an O vacancy with 2 N in place of 2 O beside it near the interface of amorphous La2O3 on amorphous SiO2, 1.8 Å into the amorphous La2O3 from interface 1 by TASK (remark: one site in one model; the glass itself may hold the carrier; the defect moves or rebonds away from this site; includes a wider rearrangement of the stack; the same calculation in HSE06 missed its lab check) => trap energy ET − EV for the 0/-2 transition, with respect to the a-La2O3 valence band 4.19 eV